Computed values

Task: estimate the r2SCAN molecular dynamics result for one impact of a neutral 50 eV Ar atom on bare Si(111), with adatoms and rest atoms (2×2) (incident along the normal, on a line that passes 1.28 Å from Si 1.3 Å below the top and 1.35 Å from Si 1.8 Å below the top, slab at 0 K) (remark: one trajectory, not a mean).
Answer: max. Ar depth relative to the highest host atom (positive below, negative above) 5.47 Å, shortest distance reached between the projectile and any silicon atom 1.60 Å and maximum Si recoil energy in the slab 9.15 eV